Simulation summary

compound  space group  theory  remark  energy relative to the composition-weighted average of Cs2SeS2 and Cs2SeTe2 in their Cmc21 forms [meV/atom]
Cs4Se2Te3S  P1  DFT-LDA  doubtful: it includes the strain energy of another functional's geometry  13.44